{"compound": "interstitial O near the SiO₂/Si₀.₇₅Ge₀.₂₅(001) interface, with Si₀.₇₅Ge₀.₂₅ strained to match Si", "system": "2.4 Å into the amorphous SiO2 from interface 1, bonded to 2 Si at charge 0, bonded to 2 Si at charge -2", "method": "HISS", "remark": "one site in one model; the defect moves or rebonds away from this site; its depth differs with its charge; the same calculation in HSE06 missed its lab check", "Et − Ev (0/-1), Si₀.₇₅Ge₀.₂₅ [eV]": 0.25, "Et − Ev (-1/-2), Si₀.₇₅Ge₀.₂₅ [eV]": 1.10}
{"compound": "Ge vacancy near the interface of pseudomorphic Si on Si0.75Ge0.25(001)", "system": "2.1 Å into the Si0.75Ge0.25 from interface 1, at a site bonded to 4 Si", "method": "TASK", "remark": "one site in one model; one charge is only metastable; a nearby site is lower; a lower state of another sort isn't counted; the same calculation in HSE06 missed its lab check", "Et − Ev (+1/0), Si₀.₇₅Ge₀.₂₅ [eV]": -0.18}